When RhZn (space group Pm-3m) (r2SCAN structure) is calculated with PBEsol + Boltzmann transport with a constant relaxation time (remark: the same calculation in r2SCAN missed its lab check on Hall coefficients for a constant mean free path), the weak-field ordinary Hall coefficient at 295 K is 1.51 ×10⁻¹⁰ m³/C.
We ran PBEsol + Boltzmann transport with a constant mean free path on Cd3In (space group Pm-3m, cubic) (crystal structure from r2SCAN) (remark: the same calculation in r2SCAN missed its lab check; the lattice has imaginary phonons at 295 K in one or more functionals) and found that its weak-field ordinary Hall coefficient at 295 K is -0.256 ×10⁻¹⁰ m³/C.
We ran r²SCAN+SOC + Boltzmann transport with a constant relaxation time on Li2IrGa (space group F-43m, cubic) (crystal structure from r2SCAN) (remark: the same calculation in r2SCAN missed its lab check on Hall coefficients for a constant mean free path; the mean Hall coefficient's sign depends on the scattering that is assumed) and found that its weak-field ordinary Hall coefficient at 295 K is 0.122 ×10⁻¹⁰ m³/C.
When SrRh2Ge2 (space group I4/mmm, tetragonal) (crystal structure from r2SCAN) is calculated with r²SCAN+SOC + Boltzmann transport with a constant mean free path (remark: the same calculation in r2SCAN missed its lab check; the mean Hall coefficient's sign depends on the scattering that is assumed), the normal Hall coefficient at 295 K (low field along a, negative for n-type conduction) is 3.05 ×10⁻¹⁰ m³/C, the low-field ordinary R_H (295 K, H ∥ c) is -9.93 ×10⁻¹⁰ m³/C and the ordinary R_H at 295 K (low-field limit, directional average, negative if electron-like) is -1.27 ×10⁻¹⁰ m³/C.
When Sr2Au6Ga3 (space group R-3c, rhombohedral) (crystal structure from r2SCAN) is calculated with LAK + Boltzmann transport with a constant relaxation time (remark: the same calculation in r2SCAN missed its lab check on Hall coefficients for a constant mean free path), the normal Hall coefficient at 295 K (low field along a, negative for n-type conduction) is -13.5 ×10⁻¹⁰ m³/C, the low-field ordinary R_H (295 K, H ∥ c) is -4.48 ×10⁻¹⁰ m³/C and the ordinary R_H at 295 K (low-field limit, directional average, negative if electron-like) is -10.5 ×10⁻¹⁰ m³/C.
We ran r²SCAN + Boltzmann transport with a constant mean free path on Nb2Be17 (space group R-3m, rhombohedral) (crystal structure from r2SCAN) (remark: this method missed its lab check) and found that its normal Hall coefficient at 295 K (low field along a, negative for n-type conduction) is 4.11 ×10⁻¹⁰ m³/C, its low-field ordinary R_H (295 K, H ∥ c) is 0.694 ×10⁻¹⁰ m³/C and its ordinary R_H at 295 K (low-field limit, directional average, negative if electron-like) is 2.97 ×10⁻¹⁰ m³/C.
When niobium monoxide (NbO) (space group Pm-3m, cubic) (crystal structure from r2SCAN) is calculated with r²SCAN + Boltzmann transport with a constant mean free path (remark: this method missed its lab check; the mean Hall coefficient's sign depends on the scattering that is assumed), the weak-field ordinary Hall coefficient at 295 K is -0.817 ×10⁻¹⁰ m³/C.
We ran r²SCAN + Boltzmann transport with electron-phonon scattering on theta-TaN (space group P-6m2) (remark: this method missed its lab check on Hall coefficients for a constant mean free path; its Fermi surface is small, so slight doping could change this greatly) and found that its normal Hall coefficient at 295 K (low field along a, negative for n-type conduction) is 488 ×10⁻¹⁰ m³/C, its low-field ordinary R_H (295 K, H ∥ c) is 436 ×10⁻¹⁰ m³/C, its ordinary R_H at 295 K (low-field limit, directional average, negative if electron-like) is 471 ×10⁻¹⁰ m³/C and its Hall mobility μ_H limited by electron-phonon scattering (T = 295 K, from orientationally averaged quantities) is 1500 cm²/(V s).
We ran r²SCAN+SOC + Boltzmann transport with a constant mean free path on Heusler Cu2ZrAl (space group Fm-3m, cubic) (crystal structure from r2SCAN) (remark: the same calculation in r2SCAN missed its lab check) and found that its weak-field ordinary Hall coefficient at 295 K is -2.02 ×10⁻¹⁰ m³/C.
When Mg2Ir5SiB2 (space group P4/mbm, tetragonal) (crystal structure from r2SCAN) is calculated with HSE06 + Boltzmann transport with a constant relaxation time (remark: the same calculation in r2SCAN missed its lab check on Hall coefficients for a constant mean free path; the mean Hall coefficient's sign depends on the scattering that is assumed; so anisotropic that a polycrystal's value can lie far from the mean), the normal Hall coefficient at 295 K (low field along a, negative for n-type conduction) is 3.55 ×10⁻¹⁰ m³/C, the low-field ordinary R_H (295 K, H ∥ c) is 4.87 ×10⁻¹⁰ m³/C and the ordinary R_H at 295 K (low-field limit, directional average, negative if electron-like) is 3.99 ×10⁻¹⁰ m³/C.
When CaZnSn (space group P63mc, hexagonal) (crystal structure from r2SCAN) is calculated with r²SCAN + Boltzmann transport with a constant relaxation time (remark: this method missed its lab check on Hall coefficients for a constant mean free path; the mean Hall coefficient's sign depends on the scattering that is assumed), the normal Hall coefficient at 295 K (low field along a, negative for n-type conduction) is 81.1 ×10⁻¹⁰ m³/C, the low-field ordinary R_H (295 K, H ∥ c) is 48.5 ×10⁻¹⁰ m³/C and the ordinary R_H at 295 K (low-field limit, directional average, negative if electron-like) is 70.3 ×10⁻¹⁰ m³/C.
We ran PBEsol + Boltzmann transport with a constant relaxation time on ScAu2In (space group Fm-3m, cubic) (crystal structure from r2SCAN) (remark: the same calculation in r2SCAN missed its lab check on Hall coefficients for a constant mean free path; the mean Hall coefficient's sign depends on the scattering that is assumed) and found that its weak-field ordinary Hall coefficient at 295 K is -0.095 ×10⁻¹⁰ m³/C.
We ran r²SCAN+SOC + Boltzmann transport with a constant relaxation time on BaPd2P2 (space group P4/mmm) (r2SCAN structure) (remark: the same calculation in r2SCAN missed its lab check on Hall coefficients for a constant mean free path; so anisotropic that a polycrystal's value can lie far from the mean) and found that its normal Hall coefficient at 295 K (low field along a, negative for n-type conduction) is 3.81 ×10⁻¹⁰ m³/C, its low-field ordinary R_H (295 K, H ∥ c) is -1.18 ×10⁻¹⁰ m³/C and its ordinary R_H at 295 K (low-field limit, directional average, negative if electron-like) is 2.15 ×10⁻¹⁰ m³/C.
When YRu2Ge2 (space group I4/mmm, tetragonal) (crystal structure from r2SCAN) is calculated with r²SCAN+SOC + Boltzmann transport with a constant relaxation time (remark: the same calculation in r2SCAN missed its lab check on Hall coefficients for a constant mean free path), the normal Hall coefficient at 295 K (low field along a, negative for n-type conduction) is 3.29 ×10⁻¹⁰ m³/C, the low-field ordinary R_H (295 K, H ∥ c) is 0.182 ×10⁻¹⁰ m³/C and the ordinary R_H at 295 K (low-field limit, directional average, negative if electron-like) is 2.25 ×10⁻¹⁰ m³/C.
When Ta5Ge3B (space group P63/mcm, hexagonal) (crystal structure from r2SCAN) is calculated with PBEsol + Boltzmann transport with a constant relaxation time (remark: the same calculation in r2SCAN missed its lab check on Hall coefficients for a constant mean free path; a component's sign depends on the scattering that is assumed), the normal Hall coefficient at 295 K (low field along a, negative for n-type conduction) is -6.37 ×10⁻¹⁰ m³/C, the low-field ordinary R_H (295 K, H ∥ c) is -2.56 ×10⁻¹⁰ m³/C and the ordinary R_H at 295 K (low-field limit, directional average, negative if electron-like) is -5.10 ×10⁻¹⁰ m³/C.
We ran HSE06 + Boltzmann transport with a constant relaxation time on calcium diantimonide (CaSb2) (space group P21/m, monoclinic) (r2SCAN-relaxed structure, b < a < c) (remark: the same calculation in r2SCAN missed its lab check on Hall coefficients for a constant mean free path; without dispersion, so weakly bound layers or chains may lie too far apart; a component's sign depends on the scattering that is assumed; so anisotropic that a polycrystal's value can lie far from the mean) and found that its ordinary R_H at 295 K (low-field limit, directional average, negative if electron-like) is 34.2 ×10⁻¹⁰ m³/C.
When Chevrel-phase TlMo6Se8 (crystal structure from r2SCAN) is calculated with r²SCAN+SOC + Boltzmann transport with a constant mean free path (remark: the same calculation in r2SCAN missed its lab check; a component's sign depends on the scattering that is assumed), the normal Hall coefficient at 295 K (low field along a, negative for n-type conduction) is 12.2 ×10⁻¹⁰ m³/C, the low-field ordinary R_H (295 K, H ∥ c) is -1.41 ×10⁻¹⁰ m³/C and the ordinary R_H at 295 K (low-field limit, directional average, negative if electron-like) is 7.65 ×10⁻¹⁰ m³/C.
We ran r²SCAN+SOC + Boltzmann transport with a constant mean free path on LiMgPdSb (space group F-43m, cubic) (crystal structure from r2SCAN) (remark: the same calculation in r2SCAN missed its lab check; the lattice has imaginary phonons at 295 K in one or more functionals) and found that its weak-field ordinary Hall coefficient at 295 K is 0.170 ×10⁻¹⁰ m³/C.
We ran PBEsol + Boltzmann transport with a constant relaxation time on MgAg2In (space group Fm-3m, cubic) (crystal structure from r2SCAN) (remark: the same calculation in r2SCAN missed its lab check on Hall coefficients for a constant mean free path; the lattice has imaginary phonons at 295 K in one or more functionals) and found that its weak-field ordinary Hall coefficient at 295 K is 1.47 ×10⁻¹⁰ m³/C.
When RhSn2 (space group Cmce, orthorhombic) (r²SCAN geometry, b < c < a setting) is calculated with HSE06 + Boltzmann transport with a constant mean free path (remark: the same calculation in r2SCAN missed its lab check; so anisotropic that a polycrystal's value can lie far from the mean), the normal Hall coefficient at 295 K (low field along a, negative for n-type conduction) is -1.21 ×10⁻¹⁰ m³/C, the low-field Hall coefficient R_0 for H ∥ b at T = 295 K is 12.6 ×10⁻¹⁰ m³/C, the low-field ordinary R_H (295 K, H ∥ c) is 9.09 ×10⁻¹⁰ m³/C and the ordinary R_H at 295 K (low-field limit, directional average, negative if electron-like) is 6.83 ×10⁻¹⁰ m³/C.
When Zr5Ir3 (space group P63/mcm, hexagonal) (crystal structure from r2SCAN) is calculated with PBEsol + Boltzmann transport with a constant relaxation time (remark: the same calculation in r2SCAN missed its lab check on Hall coefficients for a constant mean free path; so anisotropic that a polycrystal's value can lie far from the mean), the normal Hall coefficient at 295 K (low field along a, negative for n-type conduction) is 1.99 ×10⁻¹⁰ m³/C, the low-field ordinary R_H (295 K, H ∥ c) is -27.0 ×10⁻¹⁰ m³/C and the ordinary R_H at 295 K (low-field limit, directional average, negative if electron-like) is -7.67 ×10⁻¹⁰ m³/C.
We ran r²SCAN+SOC + Boltzmann transport with a constant relaxation time on SrNb4O6 (space group P4/mmm, tetragonal) (crystal structure from r2SCAN) (remark: the same calculation in r2SCAN missed its lab check on Hall coefficients for a constant mean free path; the mean Hall coefficient's sign depends on the scattering that is assumed; so anisotropic that a polycrystal's value can lie far from the mean; numerically unsure, as it hardly conducts in one direction) and found that its normal Hall coefficient at 295 K (low field along a, negative for n-type conduction) is 0.347 ×10⁻¹⁰ m³/C, its low-field ordinary R_H (295 K, H ∥ c) is -2.59 ×10⁻¹⁰ m³/C and its ordinary R_H at 295 K (low-field limit, directional average, negative if electron-like) is -0.631 ×10⁻¹⁰ m³/C.
When ZrBi2 (space group Pnnm) (r2SCAN structure, axes c < a < b) is calculated with LAK + Boltzmann transport with a constant mean free path (remark: the same calculation in r2SCAN missed its lab check; without dispersion, so weakly bound layers or chains may lie too far apart; the mean Hall coefficient's sign depends on the scattering that is assumed; so anisotropic that a polycrystal's value can lie far from the mean), the normal Hall coefficient at 295 K (low field along a, negative for n-type conduction) is 39.9 ×10⁻¹⁰ m³/C, the low-field Hall coefficient R_0 for H ∥ b at T = 295 K is 7.90 ×10⁻¹⁰ m³/C, the low-field ordinary R_H (295 K, H ∥ c) is -14.3 ×10⁻¹⁰ m³/C and the ordinary R_H at 295 K (low-field limit, directional average, negative if electron-like) is 11.2 ×10⁻¹⁰ m³/C.
We ran r²SCAN+SOC + Boltzmann transport with a constant mean free path on BaNi2P4 (space group I4/mmm) (r2SCAN structure) (remark: the same calculation in r2SCAN missed its lab check) and found that its normal Hall coefficient at 295 K (low field along a, negative for n-type conduction) is 5.00 ×10⁻¹⁰ m³/C, its low-field ordinary R_H (295 K, H ∥ c) is 4.78 ×10⁻¹⁰ m³/C and its ordinary R_H at 295 K (low-field limit, directional average, negative if electron-like) is 4.93 ×10⁻¹⁰ m³/C.